Computed values

DFT (r2SCAN) run on monoclinic AlGa₂O₆Sc (C2/c, no. 15) finished: mean Sc Bader volume = 8.2 Å3, mean Ga Bader volume = 8.5 Å3, mean Al Bader volume = 3.3 Å3, mean O Bader volume = 13.1 Å3
r2SCAN+rVV10 run on YAt2Br (C2/m) finished: mean Y Bader volume = 15.9 Å3, mean At Bader volume = 54.8 Å3, mean Br Bader volume = 41.4 Å3
DFT (r2SCAN) run on hexagonal AsC₂Hf₄Te (P6̄m2, no. 187) finished: mean Hf Bader volume = 12.9 Å3, mean C Bader volume = 15.2 Å3, mean As Bader volume = 23.4 Å3, mean Te Bader volume = 27.6 Å3
r2SCAN+U run on triclinic HgK₂O₁₂Pu₃ (P1̄, no. 2) finished: mean K Bader volume = 21.9 Å3, mean Hg Bader volume = 20.3 Å3, mean Pu Bader volume = 13.6 Å3, mean O Bader volume = 16.2 Å3
r2SCAN+rVV10 run on monoclinic As₃La₆P₂S (C2/m, no. 12) finished: mean La Bader volume = 22.7 Å3, mean As Bader volume = 34.8 Å3, mean P Bader volume = 33.1 Å3, mean S Bader volume = 30.5 Å3
DFT (r2SCAN) run on rhombohedral AuIr₂Si₄ (R3̄m, no. 166) finished: mean Ir Bader volume = 22.5 Å3, mean Au Bader volume = 21.9 Å3, mean Si Bader volume = 11.4 Å3
DFT (r2SCAN) run on monoclinic Cs₃F₇Zr (Cm, no. 8) finished: mean Cs Bader volume = 36.7 Å3, mean Zr Bader volume = 9.6 Å3, mean F Bader volume = 16.6 Å3
r2SCAN+rVV10 run on rhombohedral As₂Ge₃Te₆ (R3̄m, no. 166) finished: mean Ge Bader volume = 19.7 Å3, mean As Bader volume = 21.1 Å3, mean Te Bader volume = 32.8 Å3
r2SCAN+rVV10 run on NH4PO2F2 (Pnma) finished: mean N Bader volume = 15.0 Å3, mean H Bader volume = 2.5 Å3, mean P Bader volume = 2.9 Å3, mean O Bader volume = 18.1 Å3, mean F Bader volume = 15.8 Å3
DFT (r2SCAN) run on monoclinic AgAu₆GeSr₂ (C2/m, no. 12) finished: mean Sr Bader volume = 20.1 Å3, mean Ag Bader volume = 21.1 Å3, mean Au Bader volume = 26.2 Å3, mean Ge Bader volume = 18.1 Å3
r2SCAN+rVV10 run on orthorhombic Ba₃LaSe₄ (Cmmm, no. 65) finished: mean Ba Bader volume = 28.2 Å3, mean La Bader volume = 24.3 Å3, mean Se Bader volume = 39.8 Å3
DFT (r2SCAN) run on Cu6ZnSn (P-6m2) finished: mean Cu Bader volume = 12.4 Å3, mean Zn Bader volume = 12.6 Å3, mean Sn Bader volume = 16.9 Å3
r2SCAN+rVV10 run on C8H21Cl2NOPdS2 (P-1) finished: mean N Bader volume = 9.4 Å3, mean H Bader volume = 5.7 Å3, mean Pd Bader volume = 19.6 Å3, mean C Bader volume = 9.1 Å3, mean O Bader volume = 20.4 Å3, mean S Bader volume = 21.2 Å3
DFT (r2SCAN) run on tetragonal Ba₂MgPt₄Sb₃ (P4̄m2, no. 115) finished: mean Ba Bader volume = 25.3 Å3, mean Mg Bader volume = 6.9 Å3, mean Pt Bader volume = 27.7 Å3, mean Sb Bader volume = 23.2 Å3
DFT (r2SCAN) run on orthorhombic CeN₄Th₃ (Cmmm, no. 65) finished: mean Ce Bader volume = 19.0 Å3, mean Th Bader volume = 20.2 Å3, mean N Bader volume = 14.4 Å3
DFT (r2SCAN) run on cubic Au₂InMg (Fm3̄m, no. 225) finished: mean Mg Bader volume = 5.9 Å3, mean Au Bader volume = 25.7 Å3, mean In Bader volume = 17.3 Å3
DFT (r2SCAN) run on tetragonal Al₅FeLa (P4/mmm, no. 123) finished: mean La Bader volume = 21.7 Å3, mean Fe Bader volume = 27.3 Å3, mean Al Bader volume = 16.8 Å3
r2SCAN+rVV10 run on CrTi2Se6 (C2/m) finished: mean Cr Bader volume = 10.2 Å3, mean Ti Bader volume = 9.4 Å3, mean Se Bader volume = 28.2 Å3
r2SCAN+U run on tetragonal Cr₂NaO₈Th (I4̄m2, no. 119) finished: mean Na Bader volume = 8.0 Å3, mean Cr Bader volume = 7.3 Å3, mean Th Bader volume = 17.2 Å3, mean O Bader volume = 15.8 Å3
r2SCAN+rVV10 run on rhombohedral AlCMg (R3̄m, no. 166) finished: mean Mg Bader volume = 14.1 Å3, mean Al Bader volume = 4.2 Å3, mean C Bader volume = 22.6 Å3
r2SCAN+rVV10 run on triclinic C₂₄H₁₈N₄ (P1̄, no. 2) finished: mean C Bader volume = 10.6 Å3, mean H Bader volume = 6.6 Å3, mean N Bader volume = 14.8 Å3
DFT (r2SCAN) run on monoclinic Ag₃Ca₃Sn (C2/m, no. 12) finished: mean Ca Bader volume = 16.2 Å3, mean Ag Bader volume = 34.5 Å3, mean Sn Bader volume = 33.4 Å3
DFT (r2SCAN) run on cubic BaGaPd (P2₁3, no. 198) finished: mean Ba Bader volume = 29.3 Å3, mean Pd Bader volume = 28.7 Å3, mean Ga Bader volume = 23.8 Å3
DFT (r2SCAN) run on orthorhombic Ge₄La₂PtRh (Amm2, no. 38) finished: mean La Bader volume = 22.1 Å3, mean Rh Bader volume = 20.1 Å3, mean Pt Bader volume = 23.3 Å3, mean Ge Bader volume = 19.9 Å3